Computed values

Q: What does PET-OMat-S (machine-learned potential) give for RuRbS2 in C2/c, #15?
A: The volume is 27.5 Å³ per atom.